When ordered Ta$_{1.5}$Nb$_{1.5}$CB$_{2}$ (P-3m1) is calculated with rev-vdW-DF2 (remark: doubtful: it includes the strain energy of another functional's geometry), the E$_{form}$ is -0.68 eV/atom.
When Co$_{3}$Ru$_{2}$Si$_{10}$ (R-3m) is calculated with PET-OMat-S (machine-learned potential), the single-crystal elastic constant C44 is 66.33 GPa.
When Mg$_{6}$Se$_{5}$Te (R3) is calculated with LDA, the effective mass of electrons is 0.18 m0.
When ordered Sn$_{0.1}$Si$_{0.4}$Ge$_{0.5}$ (I-4m2) (under biaxial strain of -3.6% in the (001) plane) is calculated with PET-OMat-S (machine-learned potential), the strain-induced change in total energy is 23.75 meV per atom and the average in-plane stress (tensile positive) is -4.667 GPa.
We ran PBE on VNbCP (R3m) (remark: without LO-TO splitting) and found that its highest Γ-point phonon frequency is 618 cm⁻¹.
We ran LDA on AlNbO$_{4}$ (Cmmm) (+3% strain along [001], no Poisson relaxation) and found that its softest optical mode frequency at q = 0 (negative if unstable) is -104.3 cm⁻¹, its mean electronic dielectric constant ε$_{∞}$ is 5.171 and its long-wavelength index of refraction (isotropic average) is 2.274.
When tetragonal BiOCl (P4/nmm) (at 2 GPa) is calculated with PET-OMat-S+D3(BJ) (machine-learned potential), the softest optical mode frequency at q = 0 (negative if unstable) is 76.06 cm⁻¹.
We ran PBE on ordered Cd$_{0.5}$Zn$_{0.5}$S (P-4m2) and found that its softest optical mode frequency at q = 0 (negative if unstable) is 69.87 cm⁻¹ and its mean electronic dielectric constant ε$_{∞}$ is 6.122.